Computed values

| Formula | System | Method | Remark | Difference of the Ta 4f binding energy from that of gaseous TaF5 (the solid's counted from the Fermi level, and the gas's from the vacuum level) [eV] | Core-level Ta 4f binding-energy shift (relative to the mean line inside the electrode) [eV] | Initial-state part of the Ta 4f shift (relative to the mean line inside the electrode) [eV] | Final-state (screening) part of the Ta 4f shift (relative to the mean line inside the electrode) [eV] |
|---|---|---|---|---|---|---|---|
| monoclinic HfO2(001) between TaN(001) electrodes | Ta atom (bonded to 1 O at 2.14 Å, 5 N at 2.20 to 2.40 Å and 2 Ta at 2.74 to 2.76 Å; in the electrode's outer plane) in a stack | PBEsol ΔSCF on r2SCAN geometries | atoms' shifts narrowly missed their lab check; one small model of the interface; the stack has a lower, rebuilt form | -11.22 | 0.28 | 0.29 | -0.01 |